Calculations on thermal atomic layer deposition of CoSi2 from Co(CO)3(NO), followed by SiHCl3 and then H2, on the mixed Co/Si-terminated CoSi2(110) surface (doses: 10 Pa for 2 s then 100 Pa for 10 s then 100 Pa for 10 s, with 5 s purges) with a mean-field microkinetic model on rev-vdW-DF2 (worse than guessing on published processes) (remark: this model missed its lab check; the model has no sink for the precursor's carbon, so any that stays limits growth; some by-products' volatility is assumed; saturation is unsure, as dense layers rebuild the surface; no growth of CoSi2, with solid Si3N4 favoured; that may be false, as this functional puts deposition too far uphill) yield a net Co deposition per ALD cycle at 200 °C of 0.00 atoms/nm², a net Si deposition per ALD cycle at 200 °C of 0.00 atoms/nm², a net Co deposition per ALD cycle at 300 °C of 0.022 atoms/nm² and a net Si deposition per ALD cycle at 300 °C of 0.021 atoms/nm².